Relaxed structures from a DFT study of the reaction AlH3(N(CH3)3)* → AlH3* + N(CH3)3* on Al/Ni-terminated NiAl(110) precovered with 2.4 dmap per nm²

They can include metastable forms and reference structures, such as a clean host or a free molecule. Learned potentials proposed many of the starting structures, and made any amorphous part.

A slab (Al56C20H48N4Ni56O4), relaxed in rev-vdW-DF2 with the first 56 atoms held:
188
Lattice="14.112 0 0 -4.704 11.6418 0 0 0 27.5" pbc="T T F"
Ni 0 0 6
Ni 7.056 0 6
Al 4.704 0.832 6
Al 11.76 0.832 6
Ni 2.352 1.663 6
Ni 9.408 1.663 6
Al 0 2.495 6
Al 7.056 2.495 6
Ni 4.704 3.326 6
Ni 11.76 3.326 6
Al 2.352 4.158 6
Al 9.408 4.158 6
Ni 0 4.989 6
Ni 7.056 4.989 6
Al -2.352 5.821 6
Al 4.704 5.821 6
Ni 2.352 6.652 6
Ni 9.408 6.652 6
Al 0 7.484 6
Al 7.056 7.484 6
Ni -2.352 8.316 6
Ni 4.704 8.316 6
Al 2.352 9.147 6
Al 9.408 9.147 6
Ni 0 9.979 6
Ni 7.056 9.979 6
Al -2.352 10.81 6
Al 4.704 10.81 6
Ni 3.528 0 8.037
Ni 10.584 0 8.037
Al 1.176 0.832 8.037
Al 8.232 0.832 8.037
Ni 5.88 1.663 8.037
Ni 12.936 1.663 8.037
Al 3.528 2.495 8.037
Al 10.584 2.495 8.037
Ni 1.176 3.326 8.037
Ni 8.232 3.326 8.037
Al -1.176 4.158 8.037
Al 5.88 4.158 8.037
Ni 3.528 4.989 8.037
Ni 10.584 4.989 8.037
Al 1.176 5.821 8.037
Al 8.232 5.821 8.037
Ni -1.176 6.652 8.037
Ni 5.88 6.652 8.037
Al 3.528 7.484 8.037
Al 10.584 7.484 8.037
Ni 1.176 8.316 8.037
Ni 8.232 8.316 8.037
Al -1.176 9.147 8.037
Al 5.88 9.147 8.037
Ni -3.528 9.979 8.037
Ni 3.528 9.979 8.037
Al 1.176 10.81 8.037
Al 8.232 10.81 8.037
Ni 2.345 1.667 10.038
Ni 9.404 1.67 10.042
Ni 7.053 4.984 10.007
Ni 2.372 6.659 10.049
Al 0.008 7.487 10.034
Al 7.05 7.474 10.027
Ni 4.696 8.289 10.037
Al 2.352 9.138 10.042
Ni -0.005 9.98 10.027
Ni 7.08 9.993 10.03
Al -2.349 10.812 10.025
Al 4.723 10.81 10.047
Ni 9.411 11.629 10.029
Al 4.709 0.826 10.069
Al 11.77 0.831 10.061
Al -0.01 2.495 10.069
Al 7.045 2.486 10.053
Ni 4.701 3.311 10.063
Al 2.35 4.158 10.063
Al 9.416 4.161 10.056
Ni -0.014 4.974 10.051
Al -2.346 5.813 10.068
Al 4.698 5.812 10.07
Ni 9.434 6.665 10.11
Ni -2.359 8.311 10.08
Al 9.413 9.146 10.08
Ni 2.364 11.64 10.109
Ni 11.765 3.325 10.152
Ni 8.221 3.308 11.939
Ni -1.16 6.658 11.939
Ni 8.193 8.296 11.929
Ni 3.561 9.906 11.9
Ni -3.5 10.019 11.944
Ni 12.963 1.598 11.973
Ni 5.801 1.771 11.981
Ni 1.14 3.329 11.997
Ni 3.523 5.013 11.993
Ni 10.559 5.064 11.964
Ni 5.86 6.677 11.963
Ni 1.199 8.309 11.958
Ni -1.209 11.619 11.95
Ni 5.926 11.631 11.989
Al 1.197 5.832 12.099
Al 8.18 5.81 12.144
Al 5.886 9.141 12.104
Al 1.166 0.839 12.163
Al 8.266 0.809 12.199
Al 10.577 2.438 12.221
Al 3.477 2.514 12.187
Al 5.879 4.21 12.177
Al -1.142 9.152 12.169
Al 1.185 10.771 12.196
Al 10.587 7.497 12.482
Al 8.251 10.754 12.502
Al -1.099 4.227 12.642
Al 3.516 7.5 12.692
O 6.757 0.408 13.408
O 11.339 3.631 13.524
O 10.451 7.583 14.272
H -3.506 9.645 14.315
O 3.475 7.631 14.464
H 8.161 8.307 14.575
H -0.526 6.831 14.715
H 4.306 5.226 14.834
H 1.03 5.961 14.791
H 6.226 9.657 14.809
N 8.212 10.39 14.793
C 6.763 0.541 14.862
H 9.072 3.117 14.943
N -0.701 4.728 14.888
H 6.377 11.431 14.877
H 1.074 3.607 15.001
C 11.169 3.679 14.967
H 9.371 4.875 15.001
H 5.474 7.373 14.96
C 10.234 8.804 14.95
H 4.111 11.517 14.995
N 4.331 1.127 15.144
H 7.013 1.598 15.065
H 11.607 5.767 15.132
H 0.408 10.834 15.065
H -1.83 11.267 15.054
H -4.108 11.469 15.111
H 13.21 0.781 15.156
H -0.404 2.659 15.227
C 0.003 5.991 15.185
C 8.723 9.04 15.18
H 2.91 10.218 15.172
C 6.809 10.485 15.236
H 2.252 1.281 15.29
H 11.519 2.7 15.35
H 5.444 2.916 15.323
H 6.732 5.144 15.302
C 5.401 0.19 15.445
C 9.723 3.897 15.366
C 4.46 7.273 15.412
C 3.13 11.267 15.425
C 8.963 11.469 15.45
H 3.696 3.085 15.524
C 0.075 3.615 15.463
C 12.051 4.81 15.459
C 3.055 0.582 15.568
C 4.553 2.433 15.744
C 4.265 5.792 15.787
H -2.009 8.684 16.038
H 3.242 5.673 16.189
H 8.463 8.868 16.246
H 0.057 6.143 16.281
C -3.083 8.788 16.253
H 4.485 9.231 16.343
H 6.753 10.43 16.34
C 6.599 5.3 16.385
H 9.637 3.874 16.464
H 3.186 11.371 16.52
H 5.528 0.089 16.552
H 0.167 3.729 16.561
H 12.097 4.806 16.568
H 7.066 6.281 16.641
C 4.374 8.181 16.633
H 8.928 11.365 16.552
H 3.014 0.415 16.671
N 5.2 5.202 16.727
H -3.235 9.707 16.84
H 4.673 2.371 16.85
H 7.167 4.519 16.921
H 10.714 7.929 16.868
H 3.395 8.064 17.127
H 5.165 7.943 17.359
C 4.924 5.283 18.141
H 3.845 5.166 18.317
H 5.246 6.233 18.626
H 5.447 4.463 18.665
